Calculated properties

HfTa2C2 in Immm, orthorhombic, (010) facet, 6.5 Å slab | vdW-DF3-opt1 | E_vac − EF: 3.9 eV